Calculated properties

Calculations on the siloxane-bridged (0001) surface of α-quartz SiO$_2$, initially bare, after substitution of 2 F for each of 7.0 O atoms per nm² (1.44 nm² cell) with r2SCAN+rVV10 (remark: a rebuilt layer, which a real surface needn't reach) yield an E$_{vac}$(modified) − E$_{vac}$(unmodified), each relative to the potential deep in the slab of 0.62 eV.

With LAK + Boltzmann transport with a constant relaxation time, we obtain for LuNi$_4$As$_2$ [P4$_2$/mnm] (r2SCAN structure) (remark: the same calculation in r2SCAN missed its lab check on Hall coefficients for a constant mean free path; the mean Hall coefficient's sign depends on the scattering that is assumed; so anisotropic that a polycrystal's value can lie far from the mean) an ordinary Hall coefficient R$_0$ at 295 K in a weak field parallel to a (negative for electron-like carriers) of 0.889 ×10⁻¹⁰ m³/C, a weak-field ordinary Hall constant at 295 K for a c-axis field (positive if hole-like) of 7.06 ×10⁻¹⁰ m³/C and a directionally averaged low-field Hall coefficient R$_0$ at T = 295 K of 2.95 ×10⁻¹⁰ m³/C.

With scalar-relativistic Hartree-Fock, we obtain for the In–Ir pair (neutral atoms, isolated) (lowest electronic state found, classical scattering by the repulsive part of the potential, by centre-of-mass energy) (remark: not checked against measurements) a transport cross section at 100 eV of 5.67 Å², a transport cross section at 300 eV of 3.67 Å², a transport cross section at 1000 eV of 2.11 Å² and a transport cross section at 3000 eV of 1.19 Å².

Calculations on free-standing α-Al$_2$O$_3$ in the corundum structure (R$\bar{3}$c, (0001) slab, thickness = 12 cation layers) (indexed on a 4.8 × 4.8 × 13.0 Å cell, bare) with LDA on r2SCAN+rVV10 geometries (remark: not checked against measurements) yield a surface energy γ (mean of both faces) of 2.02 J/m^2, an energy relative to the bulk α (corundum, R-3c) phase of 205.8 meV per cation and a magnitude of the vacuum-level offset between the two faces of 0.00 eV.

Calculations on N vacancy close to the GaN(0001)/Al$_2$O$_3$ interface (1.5 Å into the GaN from interface 1, the Ga face, (0001), of GaN against Al2O3, total charge +2, reaction: H in the N vacancy → the vacancy + H on a nearby anion) with r2SCAN + harmonic transition-state theory (remark: one path at one site in one model; only H's modes are counted; no tunnelling; not checked against measurements) yield a forward H/D kinetic isotope effect at 125 °C of 1.5, a forward H/D kinetic isotope effect at 400 °C of 1.4, a reverse H/D kinetic isotope effect at 125 °C of 5.3 and a reverse H/D kinetic isotope effect at 400 °C of 2.8.

Calculations on the aqueous conversion of [CuBr(H2O)3] (distorted tetrahedral, singlet) to [CuBr(H2O)] (linear, singlet) (balanced by liquid water) with ωB97M-V/SMD//B3LYP-D4 with no outer waters (remark: not checked against measurements) yield a ΔG°(25 °C) of -15.2 kJ/mol.

Calculations on a Zn atom (bonded to 5 O; 3.12 Å from the defect) at interstitial H (charge -1; as H on metal; nearest metals Zn at 1.8 Å, Ga at 1.8 Å, In at 2.1 Å, In at 2.7 Å and Zn at 3.1 Å) in a-InGaZnO$_4$ with r²SCAN (remark: such values missed their lab check; a learned potential made the glass; usually not the lowest form at this charge) yield a ⁶⁷Zn C_Q of 11.4 MHz and a quadrupolar asymmetry parameter η$_Q$ of 0.67.

With r2SCAN on r2SCAN+rVV10 geometries, we obtain for the reaction Si-O + H2O → Si-OH + H-O of one molecule with one Si-O bond in amorphous SiOCN network in which 11% of the atoms are hydrogen (simulation cell Si$_{40}$O$_{40}$N$_{18}$C$_{10}$H$_{14}$) (at one 1.68 Å bond picked for a low transition state, with the attacked Si bonded to 2 O and 2 C, and the leaving O to 2 Si at an angle of 133° to the bond) (remark: barely checked against measurements; the glass is a bond-switching model; probably about 0.2 eV too low, to judge by coupled cluster on molecules; the attacked bond doesn't fully break) a saddle-point energy (isolated molecule + pristine glass taken as zero) of 0.57 eV and a barrier height from the molecule's lowest-energy configuration adjacent to the bond of 0.66 eV.

With r2SCAN+rVV10 on rescaled rev-vdW-DF2 geometries, we obtain for C-substituted Rh(100) (one host atom replaced in the top layer) (C relaxes off the site) (remark: the same calculation in rev-vdW-DF2 missed its lab check on pure metals) a ΔE$_f$(C_Rh) vs. CH$_4$(g) − 2 H$_2$(g) and solid Rh of 1.66 eV and a segregation energy relative to the equivalent site 3.7 Å below the surface (negative if this site is favored) of -2.11 eV.

With r2SCAN+rVV10, we obtain for an unsupported 2-cation-layer (111) slab cleaved from ferroelectric o-Hf$_{0.5}$Zr$_{0.5}$O$_2$ (Pca21) (polar axis c, Hf and Zr in alternate planes, with 4 H2O taken up on each face per 45 Å² cell) (remark: not checked against measurements; some molecules are loosely bound and turn easily; sensitive to the arrangement of H; the k-mesh can miss a band edge) an ionisation potential at the positive polar surface of 5.73 eV, a VBM depth below the vacuum level of the negative polar face of 6.03 eV, a χ (P⁺ surface) of 1.13 eV, an electron affinity (EA) on the face with negative polarisation charge of 1.44 eV and a calculated VBM–CBM gap (counting any surface states) of 4.60 eV.

With harmonic transition-state theory on RPBE//rev-vdW-DF2, we obtain for the reaction CCO* → CO* + C* on Mo(111) a log10 of the rate constant of the forward reaction in s⁻¹ at 200 °C of 6.6, a log10 of the rate constant of the forward reaction in s⁻¹ at 300 °C of 7.7, a log10 of the rate constant of the forward reaction in s⁻¹ at 400 °C of 8.6 and a log10 of the reverse rate constant in s⁻¹ at 300 °C, per site at unit coverages of 11.3.

Calculations on an O atom (bonded to 1 Ga at 1.88 Å, 2 Zn at 1.99 to 2.13 Å and 1 Al at 2.04 Å; 2.9 Å from the defect's centre; 2.1 Å into the amorphous InGaZn4O7 from the interface) at N on O's site with added H (charge 0; 1.7 Å into the amorphous InGaZn4O7 from the interface) in a stack of amorphous Al2O3 on amorphous InGaZn4O7 with HSE06 ΔSCF (remark: atoms' shifts narrowly missed their lab check; one small model of the interface; a lower structure may be missing) yield a ΔBE(O 1s) vs. the interior mean of defect-free amorphous InGaZn$_4$O$_7$ of 0.80 eV.